Calculated properties

ZnAgSr<sub>2</sub> (#123) by N12 => D(E) averaged from about 0.4 eV below to about 0.4 eV above E<sub>F</sub> 0.734 states/eV per atom
CuKCl<sub>2</sub>, thin film exposing the (11-20) face, thickness t ≈ 10 Å (ordered-cell indices), Cs substitution at the outermost K sites by r2SCAN meta-GGA => calculated lowest direct band-gap energy E<sub>dir</sub> 3.477 eV
OsRuTe<sub>4</sub> (#10), (110) surface, t<sub>film</sub> = 9.6 Å by PET-OMAD-S (machine-learned potential) => specific surface energy 0.90 J/m^2
Cu<sub>4</sub>Ag<sub>5</sub> (#146), point defect Cd<sub>Ag</sub> (site 1 of 3), on 1 of 20 sublattice sites by r2SCAN meta-GGA => lattice constant a 4.827 Å, lattice constant c 19.97 Å, average distance from the dopant site to its 12 nearest neighbors 2.801 Å, per-atom volume change ΔV/V<sub>0</sub> 0.490 %
TiV3 (P4/nmm) by HSE06 hybrid DFT => calculated bandgap 0.00 eV
SnTiHfSe<sub>2</sub>S<sub>4</sub> (#8) by r²SCAN+D3(BJ) => enthalpy of formation -1.24 eV per atom
hexagonal titanium diboride, (10-11) surface, t<sub>film</sub> = 10.1 Å by HSE06 hybrid DFT (remark: doubtful: it includes the strain energy of another functional's geometry) => specific surface energy 3.41 J/m^2
NbZrO<sub>4</sub>F (#17), point defect N<sub>O</sub> (next to 1 Nb), on 1 of 16 sublattice sites by DFT-LDA (remark: doubtful: it includes the strain energy of another functional's geometry) => substitutional energy 5.19 eV
hexagonal perovskite rubidium cobalt trichloride (#194), (11-20) surface, t<sub>film</sub> = 10.4 Å by DFT (PBEsol) => net spin moment 0.60 μ_B/atom
Pb2Sn2SSe3 (P4mm), (110) surface, 9.0 Å film by HSE06 hybrid DFT => ionization potential (IP) 4.37 eV
ordered Hg<sub>0.5</sub>Zn<sub>0.5</sub>S (#33), (010) surface, t<sub>film</sub> = 11.9 Å by HISS => CBM depth below vacuum 4.08 eV
BiCu<sub>3</sub>S<sub>4</sub> (#121), point defect Co<sub>Cu</sub> (site 1 of 2), 8.33% Co substitution by r²SCAN+rVV10 => D(E) averaged from about 0.4 eV below to about 0.4 eV above E<sub>F</sub> 0.535 states/eV per atom